Simulation summary

DD-r²SCANH with spin-orbit coupling run on LiTl2AlF6 [Fm-3m] finished: computed bandgap = 6.78 eV
DFT-HSE06 run on Cd1 O24 Sr3 Ta8 [P2, monoclinic] finished: computed bandgap = 5.98 eV
DFT-HSE06 run on BaSrSi2O6 [P21] finished: computed bandgap = 6.27 eV
an optimally tuned hybrid with spin-orbit coupling run on LiBaAgS2 [I-4m2] finished: computed bandgap = 2.82 eV
r²SCAN+rVV10 run on Co1 Na1 Ni2 O6 [C2/m, monoclinic] finished: computed bandgap = 0.85 eV
DD-RSH-CAM with spin-orbit coupling run on Ba4MgHgP4 [Cm] finished: computed bandgap = 1.35 eV
DFT-HSE06 run on perovskite strontium tantalum oxynitride finished: computed bandgap = 2.03 eV [experimental value: optical gap = 2.1 eV (powder, diffuse reflectance onset)]
DFT-HSE06 run on Li2 O2 Zn1 [P2_1/c, monoclinic] finished: computed bandgap = 4.40 eV